First-principles data

compound  case  method  Voronoi atomic spin population ρ [electrons]
Si-I  complex formed by substitutional zinc and a copper interstitial, charge 0, spin 1/2, about Cs symmetry, nucleus: Zn with 4 Si at 2.27 to 2.55 Å and 1 Cu at 2.32 Å, part of the defect, 2.55 Å from the atom with the most spin  DD-PBE0 on HSE06 geometries  0.084